{"compound": "C6H8KN5O2", "space_group": "No. 15", "method": "r²SCAN+rVV10", "average Bader charge of K [e]": 0.88, "average Bader charge of C [e]": 0.35, "average Bader charge of O [e]": -1.29, "average Bader charge of N [e]": -0.63, "average Bader charge of H [e]": 0.35}
{"compound": "Cu2HfTe2S", "space_group": "C2/m", "method": "DFT-r2SCAN", "average Bader charge of Cu [e]": 0.27, "average Bader charge of Hf [e]": 1.85, "average Bader charge of Te [e]": -0.74, "average Bader charge of S [e]": -0.91}
{"compound": "CsPbRuBr6", "space_group": "C2", "method": "r²SCAN+rVV10", "average Bader charge of Cs [e]": 0.86, "average Bader charge of Pb [e]": 1.19, "average Bader charge of Ru [e]": 0.95, "average Bader charge of Br [e]": -0.50}
{"compound": "InSn5Se6", "space_group": "C2/m", "method": "r²SCAN+rVV10", "average Bader charge of In [e]": 0.83, "average Bader charge of Sn [e]": 0.92, "average Bader charge of Se [e]": -0.90}